- tetragonal Al1 B4 N5 (I4̄, no. 82), +1.5% [001] uniaxial strain: HSE06+BSE refractive index at 589 nm with excitons 2.175
- ordered Sb₂S₁.₅Se₁.₅, nanosheet, strained +2% along both in-plane axes: PBEsol hole mass (harmonic mean over directions) 0.393 m_e, energy relative to the unstrained cell 3.230 meV/atom, mean in-plane stress, positive in tension 0.710 N/m
- hexagonal Nb1 Ni3 (P6₃/mmc, no. 194): SevenNet-0 (machine-learned potential) bulk modulus 231 GPa
- monoclinic H₈NC₃Cl (P2₁/c, no. 14), +2.4% [010] uniaxial strain: PBEsol+D3 hole mass (harmonic mean over directions) 3.585 m_e
- tetragonal As1 Mn1 Na1 O4 (I4̄, no. 82): LDA net magnetic moment 0.71 μB per atom
- orthorhombic As2 K2 Sn1 (Ibam, no. 72), -1.6% [010] uniaxial strain: r²SCAN volume 33.8 Å³ per atom
- rhombohedral F6 Hg1 Ni1 (R3̄, no. 148): r²SCAN volume 12.5 Å³ per atom
- BaAl2ZrO6 (R32), at 12 GPa: r²SCAN mean electron effective mass 1.46 electron masses
- tetragonal C1 Ca1 Ru1 (P4/nmm, no. 129), using the CaFeC cell parameters: LDA density of states within about 0.2 eV of the Fermi level 0.657 states/eV per atom
- Au2CuIn (I4/mmm): r²SCAN volume 17.0 Å³ per atom
- tetragonal Cr1 S2 Sr1 (P4/nmm, no. 129): PBEsol+DMFT largest lasting moment of a d shell in the paramagnet 3.659 μB, largest instantaneous moment of a d shell 3.819 μB
- orthorhombic Ag2 Cu1 In1 S4 (Ama2, no. 40): r²SCAN density of states within about 0.4 eV of the Fermi level 0.639 states/eV per atom, energy relative to the I-4 order 14.35 meV/atom